First-principles data

formula	space group	case	theory	remark	result
aqueous oxidation of the Si-Si bond of Si(BH3⁻)(SiH3)(OH)-SiH3 (a cluster model of silicon with boron) by peracetic acid	-	3 further explicit waters, etchant at 1 mol/L, one-step oxidation	B3LYP-D4/C-PCM	this method missed its lab check	Gibbs energy rise at 25 °C (between the two points that set ωB97M-V's barrier) 86.1 kJ/mol
a-In-Zn-O (cation ratio In:Zn = 1:1)	-	O atom (bonded to 3 In and 1 Zn; 3.51 Å from the defect) at interstitial H (charge +1; as a hydroxyl; nearest metals In at 2.6 Å, In at 2.6 Å, In at 2.7 Å, In at 2.8 Å and In at 2.8 Å)	HSE06 on r²SCAN geometries	such values missed their lab check; a learned potential made the glass; includes a lasting rearrangement of the glass	quadrupole coupling C_Q of ¹⁷O 1.91 MHz
MgO bulk	Fm-3m	etch reaction MgO(s) + 2 Hhfac(g) → Mg(hfac)2(g) + H2O(g)	r²SCAN+rVV10	-	overall reaction energy per atom removed 0.04 eV
cyclo[C(CC)CHCHC(CH)CHCH]* + O* → cyclo[C(C)CHCHC(CC)CHCH]* + OH* on Ru(0001)	-	-	RPBE//rev-vdW-DF2	not checked against measurements	reaction energy (each species adsorbed separately) 0.51 eV
a 4-atom Bi cluster on Mo(110)	-	lowest form found, unreacted with the surface	PBEsol	the same calculation in r2SCAN+rVV10 missed its lab check; a much lower form may have been missed	binding energy per atom against isolated adatoms (positive if bound) -0.11 eV; energy to detach one atom as an isolated adatom -0.19 eV; binding energy per atom against free atoms (positive if bound) 4.53 eV; energy to split into adsorbed clusters of 2 and 2 atoms -0.26 eV
amorphous Al2O3 with 7.2 OH per nm²	-	reaction ethanedithiol → C2H5S2* + H* (by S-H scission; ethanedithiol = 1,2-ethanedithiol), 1.11 nm² cell, gas at 10 Pa	transition-state theory on ωB97M-V//r²SCAN+rVV10	r2SCAN+rVV10 missed its lab check on sticking probabilities; one patch of a glass that a learned potential made; the product can fall back, so it assumes a further step that takes 1 s; the slab has a lower form; with estimated vibrations	log10 of the net rate per site in s⁻¹, ignoring competing reactions (150 °C) -6.7; log10 of the net rate per site in s⁻¹, ignoring competing reactions (250 °C) -8.4; log10 of the net rate per site in s⁻¹, ignoring competing reactions (350 °C) -9.5; log10 of the net rate per site in s⁻¹, ignoring competing reactions (450 °C) -10.4
reaction Al(iPr-amd)(C2H5)2* → Al(C2H5)2* + iPr-amd* on Al-terminated θ-CuAl2(001)	-	iPr-amd: N,N'-diisopropylacetamidinate	harmonic transition-state theory on RPBE//rev-vdW-DF2	the saddle has no imaginary mode on a rigid slab; DFT didn't follow the whole path; the reactant is unbound in this method, so this means little	log10 of the forward rate constant in s⁻¹ (200 °C) 2.6; log10 of the forward rate constant in s⁻¹ (300 °C) 4.3; log10 of the forward rate constant in s⁻¹ (400 °C) 5.4
low-density a-InGaZnO4 model with ρ = 4.75 g·cm⁻³	-	24 In atoms, defect-free, quenched sample 7	r²SCAN with semicore states	such values missed their lab check, which had only other elements; a learned potential made the glass	mean size of the quadrupole coupling C_Q of ¹¹⁵In (over all) 252 MHz; mean size of the quadrupole coupling C_Q of ¹¹⁵In (over the 17 bonded to 5 O) 250 MHz; mean size of the quadrupole coupling C_Q of ¹¹⁵In (over the 5 bonded to 6 O) 199 MHz
Ta2V3Si	P63/mmc	r2SCAN structure	LAK + Boltzmann transport with a constant mean free path	not checked against measurements	transverse orbital magnetoresistance Δρ/ρ (averaged over three axes, with field times mean free path at 100 T nm) 3.1 %; transverse orbital magnetoresistance Δρ/ρ (averaged over three axes, with field times mean free path at 1000 T nm) 56 %; longitudinal orbital magnetoresistance Δρ/ρ (averaged over three axes, with field times mean free path at 100 T nm) 1.4 %; longitudinal orbital magnetoresistance Δρ/ρ (averaged over three axes, with field times mean free path at 1000 T nm) 23 %
the gas-phase dissociative electron attachment e⁻ + CFBr → CF + Br⁻	-	-	CCSD(T)//ωB97X-D3(BJ)	not checked against measurements	thermochemical threshold energy at 0 K -0.61 eV
C54-TiSi2	-	Hf replacing Ti	PBEsol	not checked against measurements	lowest principal value of the elastic dipole (positive if it expands the crystal) 5.0 eV; middle principal value of the elastic dipole (positive if it expands the crystal) 6.3 eV; highest principal value of the elastic dipole (positive if it expands the crystal) 6.7 eV
pair of neutral Nb and Ba atoms in vacuum	-	lowest electronic state found, the interaction energy over the bare nuclei's repulsion	scalar-relativistic r²SCAN	not checked against measurements	screening function (1.4 Å apart) 0.00226; screening function (1.5 Å apart) 0.00159; screening function (1.6 Å apart) 0.00110; screening function (1.8 Å apart) 0.000473; screening function (2 Å apart) 0.000161; screening function (2.2 Å apart) 1.6e-06